Simulation summary

[PET-OMat-S (machine-learned potential)] In5GaNAs5 in Cm: volume per atom = 26.0 Å³/atom